Calculated properties

YAcCr₂O₈ (space group F222) was studied in HSE06, where its calculated energy gap equals 2.12 eV.